Computed values

| compound | system | theory | remark | infrared intensity (per cell, field normal to the surface) [km/mol] |
|---|---|---|---|---|
| α-cristobalite SiO2(101) surface with 4.9 single silanol groups per nm² | band of the bend of OH bonded to Si (mixed with the Si-O stretch of OH bonded to Si; motion of the slab's own bonds; the higher in wavenumber of 2 such; one mode per cell) at the reacting site before the step O-HfCl3* + glycol → O-HfCl2(OCH2CH2OH)* + HCl (earlier: HfCl4 binds at O-H and loses Cl as HCl), computational cell 1.6 nm² in area | rev-vdW-DF2 | not checked against measurements | 9.3 |